Calculated properties

- Fe₄As₃PSe₄ (space group No. 2), P1̄ chemical order, 50% hetero-pairs: SCAN+rVV10 (remark: doubtful: it includes the strain energy of another functional's geometry) total energy with respect to the P1 configuration with 50% unlike-atom pairs -1.521 meV per atom
- ZnGa2SeTe3 (space group P1), P1 order with 42% unlike pairs: GGA-PBEsol total energy with respect to the P1 configuration with 50% unlike-atom pairs 3.129 meV per atom
- ZnIn₃AsTe₄ (space group No. 1), P1 chemical order, 39% hetero-pairs: GGA-PBEsol total energy with respect to the P1 configuration with 50% unlike-atom pairs 7.304 meV per atom
- Cu3AgAl3 (space group R3): EAM (force field) total energy with respect to the P1 configuration with 50% unlike-atom pairs 0.514 meV per atom